First-principles data

With HSE06, we obtain for YAgSSe (space group P2<sub>1</sub>, No. 4) a cell volume per atom of 23.2 Å³/atom.

With r²SCAN, we obtain for ScAlN<sub>2</sub> (space group Pca2<sub>1</sub>, No. 29) a ρ<sub>calc</sub> of 3.487 g/cm^3, a nearest-neighbor distance averaged over all atoms of 1.941 angstrom, a unit-cell parameter a of 5.707 angstrom, a b lattice parameter of 7.001 angstrom, a lattice parameter c of 4.765 angstrom and a mean Sc-site bond distance (CN = 4) of 2.145 angstrom.